Calculated properties

1. low-density a-InGaZnO4 model with ρ = 5.24 g·cm⁻³, O atom (bonded to 2 In and 1 Ga; 3.60 Å from the defect) at an O vacancy (charge 0; the missing O was bonded to 1 In, 1 Ga and 1 Zn; nearest metals Ga at 1.5 Å, In at 1.9 Å, Zn at 3.0 Å, Zn at 3.4 Å and Zn at 3.7 Å): HSE06 on r²SCAN geometries (remark: such values missed their lab check; a learned potential made the glass) NQCC C_Q for ¹⁷O 4.77 MHz
2. fcc Au Σ9 (221)[1-10] symmetrical tilt grain boundary with Pb impurity, area per solute atom of 0.77 nm²: DFT-PBEsol (remark: only its sign in r2SCAN was checked against measurements) free-surface minus interface segregation energy per solute atom (Rice-Wang, negative = embrittling), with the most stable site on either fracture surface -0.97 eV
3. hydrogenated amorphous SiCN with 39 atomic percent hydrogen (simulated as Si36N22C28H54), one triplet O2 molecule, deepest energy well in a single cell, centered 2.31 Å from the closest atom of the undisturbed matrix, with a closest contact of 2.39 Å between O and H: r²SCAN+rVV10 (remark: not checked against measurements; the glass is a bond-switching model; the search can miss sites where the gas takes an electron or reacts) solution energy (relative to the free gas, negative if bound) -0.21 eV, solution-energy zero-point correction ΔE_ZPE 0.03 eV
4. hydroxylated β-Ga2O3(010) surface with 5.8 terminal and 5.8 bridging OH groups per nm², surface Ga atom (bonded to 5 O, and to O of the adsorbate; 1.8 Å below the adsorbate-free surface's top heavy atom) beside the adsorbed product of the step O-H* + MoO2Cl2 → O-MoO2Cl* + HCl, adsorbed at an areal density of 0.73/nm²: r²SCAN on r²SCAN+rVV10 geometries (remark: the product may have lower forms) ground-state q_Bader(Ga) 2.00 e, final-state partial charge on Ga from Bader analysis, including the charge of the core hole 2.41 e
5. fcc Rh Σ9 (114)[1-10] symmetrical tilt grain boundary with Cu impurity, area per solute atom of 1.23 nm²: RPBE (remark: only its sign in r2SCAN was checked against measurements; the fracture surfaces are metastable) Rice-Wang change in work of separation per solute atom, solute left in its as-cleaved position (negative if embrittling) -0.31 eV
6. HfO2 in Pca21, interstitial Ta: DD-RSH-CAM (remark: a lower state may be missing; spin-orbit coupling matters here, and is left out; less sure for a partly filled d or f shell; a charge may not be stable; this method missed its lab check) trap level Et − Ev (+3/+2) 4.25 eV, trap depth Ec − Et (+3/+2) 2.85 eV, trap level Et − Ev (+2/+1) 4.30 eV, trap depth Ec − Et (+2/+1) 2.80 eV
7. amorphous Al2O3 with 7.2 OH/nm², reaction [C2H3O2]* + Mo(MeCp)(CO)2(NO) → [C2H3O2]Mo(MeCp)(CO)(NO)* + CO (Mo(MeCp)(CO)2(NO) = dicarbonyl(methylcyclopentadienyl)(nitrosyl)molybdenum) at a full inhibitor layer of acetic acid (bound by AcOH + OH* → C2H3O2* + H2O; 5.4 per nm²), slab cell with a surface area of 1.11 nm²: r²SCAN+rVV10 (remark: not checked against measurements; from a constrained structure, not a true saddle; one patch of a glass that a learned potential made; the reference layer relaxed to a lower form; the slab has a lower form) transition-state energy referenced to the reactants at infinite separation 0.95 eV, activation energy Ea referenced to the adsorbed state 1.65 eV
8. surface reaction Al(CH3)2F_ads → Al(CH3)2_ads + F_ads on RhAl(110), Al/Rh termination: r²SCAN+rVV10//rev-vdW-DF2 (remark: the same calculation in rev-vdW-DF2 missed its lab check) forward barrier Ea,fwd, referenced to the adsorbed reactant 1.05 eV, transition-state energy relative to the gas-phase reactant -0.96 eV